[transition-state theory on PBE0-D3(BJ)] gas-phase reaction B(NEtMe)3 → B(NHMe)(NEtMe)2 + C2H4 (remark: not checked against measurements): log10 of the first-order rate coefficient at the high-pressure limit, in s⁻¹, at 200 °C = -18.4, log10 of the first-order rate coefficient at the high-pressure limit, in s⁻¹, at 300 °C = -12.8, log10 of the first-order rate coefficient at the high-pressure limit, in s⁻¹, at 400 °C = -8.8
[transition-state theory on ωB97M(2)//PBE0-D3(BJ)] the gas-phase reaction Se(NMe2)2 → SeH(NMe2) + MeN=CH2 (remark: not checked against measurements): log10 of the first-order rate coefficient at the high-pressure limit, in s⁻¹, at 200 °C = -9.0, log10 of the first-order rate coefficient at the high-pressure limit, in s⁻¹, at 300 °C = -5.0, log10 of the first-order rate coefficient at the high-pressure limit, in s⁻¹, at 400 °C = -2.1